Compound & Symmetry & System & Method & Result & experiment \\
\hline
LiSc2Al5 & I4/mmm & - & r2SCAN+rVV10 & magnetization M 0.00 μ_B/atom & - \\
ordered PbZr0.5Ti0.5O3 & R3m & - & DD-RSH-CAM with spin-orbit coupling & calculated difference between the lowest direct and fundamental band gaps (E_dir − Eg) in DD-RSH-CAM 0.00 eV & - \\
Ba4Sn3SbO12 & Im-3m & - & PBEsol & magnetization M 0.00 μ_B/atom & - \\
TlSe-type In0.5Ga0.5Se & - & ISPIN = 1 & r2SCAN & formation enthalpy -0.63 eV/atom & - \\
FeCoNiCu & Pmmm & - & r2SCAN & density ρ 8.81 g/cm^3; energy above the convex hull of competing phases 134 meV atom⁻¹; E_coh per atom 4.46 eV/atom; electronic DOS g(EF) 0.59 per eV per atom & - \\
NaPd3Hg5 & Amm2 & - & r2SCAN & highest zone-centre vibrational wavenumber excluding the longitudinal-optical (LO) shift 213 cm⁻¹; min. optical phonon freq. -6 cm⁻¹ & - \\
beta-hafnium oxide phosphate & - & - & r2SCAN & BTE-calculated LTC along the a axis at 300 K using r2SCAN 7.65 W/m·K; κ_lat,b (300 K, BTE, r2SCAN) 5.24 W/m·K; c-axis phonon thermal conductivity κph at T = 300 K (Boltzmann transport equation, r²SCAN meta-GGA) 5.08 W/m·K; κ-weighted median phonon MFP (r2SCAN, BTE, 300 K) 44.5 nm; directionally averaged lattice thermal conductivity κl at 300 K for a monoisotopic composition (Peierls–Boltzmann equation, r2SCAN) 6.00 W/m·K; fractional four-phonon contribution to the inverse lifetime of heat-carrying phonons at 300 K from Boltzmann transport theory at the r2SCAN level 11.0 % & - \\
TlIn & I41md & - & r2SCAN, from the optical spectrum & Drude plasma energy ħω_p 7.76 eV & - \\
L12 ScGa3 & - & - & phonons alone in r2SCAN, at 300 K & electronic mean free path ℓ at T = 300 K calculated with r²SCAN 8.2 nm & - \\
UNbO5 & Pbcm & - & r2SCAN & cell volume per atom 14.1 Å3/atom & - \\
Ba4ScSnSb2O12 & R-3m & (0001) surface & PBEsol & γ_surf 0.59 J/m^2 & - \\
Ca3MgTa2N6 & C2/m & - & r2SCAN & magnetization M 0.00 μ_B/atom & - \\
Sr4Cu2O7 & P21/c & - & r2SCAN+U & four-phonon scattering fraction for heat-carrying modes at 300 K from the Boltzmann transport equation with r2SCAN+U 7.0 % & - \\
Cd3Ga2Si2As2P2S4 & Pc & - & r2SCAN with the gap of HSE06, with independent particles & extinction coefficient κ of the film at a wavelength of 633 nm 0.00; thin-film refractive index (n) at λ = 633 nm 2.88 & - \\
(NF3)(CF4) & Cm & - & G0W0@r2SCAN, before the exciton & calculated Eg (G0W0, no excitonic correction) 13.32 eV & - \\
Fe5RuBe4Si6 & I4/mmm & (100) surface, ISPIN = 1 & r2SCAN & γ_surf 1.95 J/m^2 & - \\
Ta4GeC3 & P63/mmc & - & r2SCAN+rVV10 & cell volume per atom 12.5 Å3/atom & - \\
hexagonal gallium phosphide & - & - & HSE06 & formation enthalpy -0.51 eV/atom & GaP (zincblende, F-43m): formation enthalpy = -100.4 kJ/mol, or -0.5203 eV/atom (298.15 K) \\
Cu3Se4 & P-3m1 & - & r2SCAN+rVV10, from the Fermi surface & ⟨ħω_p⟩ 3.52 eV & - \\
WB2S4 & R-3m & - & r2SCAN+rVV10 & cell volume per atom 15.6 Å3/atom & - \\
ordered AgIn0.5Ga0.5TeSe & C2 & temperature: 900, bands: hse06, carriers: holes, doping: 19 & strained cells' levels (r2SCAN, without spin-orbit coupling) & hole deformation potential 2.5 eV & - \\
ordered Mg0.25Cd0.75Te & P-43m & (100) surface & r2SCAN+rVV10 & γ_surf 0.45 J/m^2 & - \\
Sn3Te2Se & Cm & - & r2SCAN+rVV10 & largest principal value of the r2SCAN BTE lattice thermal conductivity tensor at 300 K 1.39 W/m·K & - \\
MgIn2SnP4 & I-42m & temperature: 300 & r2SCAN+rVV10 & c-axis phonon thermal conductivity κph at T = 300 K (Boltzmann transport equation, r²SCAN meta-GGA) 25.32 W/m·K & - \\